1. TiYLaO₅ in P2₁/c, no. 14: r²SCAN ΔHf -3.6 eV/atom
2. In₃La₂N₅ in Pmn2₁, no. 31: r²SCAN ΔHf -0.7 eV/atom